Simulation summary

| crystal | system | theory | remark | saddle-point energy (isolated molecule + pristine glass taken as zero) [eV] | activation energy relative to the molecule's lowest-energy state next to the bond [eV] |
|---|---|---|---|---|---|
| amorphous SiO2 of ordinary density, built by bond switching | reaction Si-O + H2 → Si-H + H-O of one molecule with one Si-O bond, at one 1.64 Å bond picked for a low transition state, with the attacked Si bonded to 4 O, and the leaving O to 2 Si at an angle of 129° to the bond | rev-vdW-DF2 on r2SCAN+rVV10 geometries | barely checked against measurements; the glass is a bond-switching model; probably about 0.2 eV too low, to judge by coupled cluster on molecules | 1.96 | 2.05 |
| amorphous GeSe | reaction Ge-Se + HCl → Ge-Cl + H-Se of one molecule with one Ge-Se bond, at one 2.43 Å bond picked as typical, with the attacked Ge bonded to 2 Se and 1 Ge, and the leaving Se to 2 Ge at an angle of 104° to the bond | PBE0-D3(BJ) on r2SCAN+rVV10 geometries | barely checked against measurements; a learned potential made the glass; probably about 0.2 eV too low, to judge by coupled cluster on molecules; the attacked bond doesn't fully break | 0.91 | 0.67 |